First-principles data

According to PBEsol, the (010) surface of Pt3In2Sb (Cmcm) (7.1 Å film) has a DOS near E_F (about ±0.2 eV) of 0.330 states/eV per atom.
At the PBEsol level, the Ti₄CrAlN₂ (112̄0) surface (P6̄m2) (t_film = 4.4 Å) shows a DOS near E_F (about ±0.2 eV) of 0.826 states/eV per atom and a largest atomic spin magnetic moment of 0.000 Bohr magnetons.